First-principles data

* trigonal HfSSe (No. 156): r2SCAN+D3(BJ) calculated E_g 1.04 eV
* rhombohedral NiO₉P₃Rb (No. 146): PBE formation energy per atom -2.00 eV per atom